First-principles data

lithium- and tantalum-codoped wurtzite AlN, with 12.5% and 12.5% of cation sites occupied, respectively, stress-free, one quasi-random Al36Li6Ta6N48 cell, lowest unconstrained path found for polarization reversal in 48 formula units
functional: DFT-PBEsol
remark: not checked against measurements
switching barrier: 11.5 meV per formula unit